an isolated pair of neutral Y and Ir atoms (lowest electronic state found, relative to the separate atoms) was studied in scalar-relativistic ωB97M-V (remark: not checked against measurements), where its interatomic potential at 0.35 Å equals 10135.3 eV, its interatomic potential at 0.4 Å equals 6972.5 eV, its interatomic potential at 0.45 Å equals 4894.8 eV, its interatomic potential at 0.5 Å equals 3461.6 eV, its interatomic potential at 0.6 Å equals 1843.9 eV and its interatomic potential at 0.7 Å equals 1062.0 eV.
an isolated pair of neutral Sc and Tc atoms (lowest electronic state found, relative to the separate atoms) was studied in scalar-relativistic CCSD(T) (remark: not checked against measurements; less sure, as one determinant describes the pair poorly), where its interatomic potential at 1.8 Å equals -1.137 eV.
Within scalar-relativistic r²SCAN, the Cs + Hf system (two neutral atoms in free space) (lowest-lying state found, measured from the free-atom dissociation limit) (remark: not checked against measurements; lacks spin-orbit coupling, which matters here) is found to have an interatomic potential at 1.2 Å of 137.7 eV, an interatomic potential at 1.3 Å of 94.50 eV, an interatomic potential at 1.4 Å of 64.83 eV, an interatomic potential at 1.5 Å of 44.81 eV, an interatomic potential at 1.6 Å of 31.13 eV and an interatomic potential at 1.8 Å of 14.73 eV.
Within scalar-relativistic PBE0, the P + Hf system (two neutral atoms in free space) (lowest-lying state found, measured from the free-atom dissociation limit) (remark: not checked against measurements) is found to have an interatomic potential at 0.6 Å of 826.0 eV, an interatomic potential at 0.7 Å of 485.4 eV and an interatomic potential at 0.8 Å of 301.3 eV.